Computed values

At the DFT-PBEsol level, TiNb2Mo3 in Cmmm shows a calculated bandgap energy of 0.00 eV.
According to DFT-HSE06, TiNbCo4 in F-43m (1 + 1 superlattice) (remark: doubtful) has a N(E) within ~0.4 eV of EF of 0.668 states/eV per atom, an electron spin polarization in an energy window around EF of -3.45 % and a largest atomic spin magnetic moment of 1.663 μB.
At the DFT (LDA) level, Nb4Co6SiGe in #164 (1/1 SL) shows a N(E) within ~0.4 eV of EF of 1.163 states/eV per atom.
According to WC, NaAgCdS2 in P3m1 has a volume of 21.3 Å^3/atom.
At the DFT-PBEsol level, La2Y2Mg2AlGa in #28 (2/2 SL) shows a N(E) within ~0.4 eV of EF of 0.787 states/eV per atom.
According to r2SCAN+SOC, VPdIr2Pt2 in #12 (1/1 SL) (remark: doubtful: it includes the strain energy of another functional's geometry) has a heat of formation of -0.17 eV atom⁻¹.
According to rVV10, CoNi3Se2S2 in #35 (1/1 SL) has a N(E) within ~0.4 eV of EF of 0.882 states/eV per atom, an electron spin polarization in an energy window around EF of 10.17 %, a largest atomic spin magnetic moment of 1.085 μB, a MAE per atom (> 0 for easy axis) of 0.003 meV/atom, a magnetocrystalline anisotropy constant K (K > 0 for an easy axis) of 0.026 MJ/m³ and an atomic orbital magnetic moment (most magnetic element) of 0.046 μB.
According to DFT-HSE06, TiCoSi in #62 has a calculated bandgap energy of 0.00 eV.
At the DFT-PBEsol level, ZrTiTe2 in #187 (1/1 SL) shows a volume of 21.9 Å^3/atom.
At the DFT-PBEsol level, Zr4MnFe3 in P4/mmm shows a volume of 15.3 Å^3/atom.
According to DFT-HSE06, Cs2CAs2 in C2/m has a mean nearest-neighbour distance of Cs of 3.363 angstrom.
According to DFT-PBEsol, CsRb3Pt2Bi2Sb2 in Amm2 (1 + 1 superlattice) has a volume of 36.3 Å^3/atom.
According to DFT (LDA), ScCo2Al2 in I4/mmm has a N(E) within ~0.4 eV of EF of 0.680 states/eV per atom.
At the SevenNet-0 (machine-learned potential) level, Ta2Nb2FePt in #65 (2/2 SL) shows a compression modulus of 229 GPa.
At the DFT-PBEsol level, RbCsKCu3P2 in R-3m (2 + 2 superlattice) shows an elastic tensor component C33 of 48.75 GPa, an elastic tensor component C44 of 12.11 GPa, a Poisson's ratio νH in the Hill approximation of 0.336, an aggregate compressional wave velocity VP of 3.039 km s⁻¹, a transverse elastic wave velocity in the polycrystal of 1.509 km s⁻¹ and a Debye temperature from elastic constants of 172.3 K.
According to DFT-HSE06, HfZrTiAlN in #38 (1/1 SL) has a calculated bandgap energy of 0.00 eV.
At the DFT-PBEsol level, LaZrMn4 in #216 (1/1 SL) shows a net spin moment of 1.10 μB/atom.
At the HSE03 level, Ni2Al3 in I4/mmm shows a calculated bandgap energy of 0.00 eV.
At the MACE-MPA-0 (machine-learned potential) level, Ta2Zn3Pt3 in Pmc21 (2 + 2 superlattice) shows a compression modulus of 140 GPa.
At the DFT-HSE06 level, NbVC2 in P4/mmm (1 + 1 superlattice) shows a N(E) within ~0.4 eV of EF of 0.386 states/eV per atom.
According to LDA (VWN), Hf2CuPd in #99 (1/1 SL) has a N(E) within ~0.4 eV of EF of 0.539 states/eV per atom.
According to DFT-PBEsol, TaNbCo6 in P4/mmm (1 + 1 superlattice) has a volume of 11.5 Å^3/atom.
At the DFT-PBEsol level, MoW in #129 (4/4 SL) shows a compression modulus of 302 GPa.
At the MACE-MPA-0 (machine-learned potential) level, Ba2CuO3 in Immm shows a heat of formation of -2.07 eV atom⁻¹.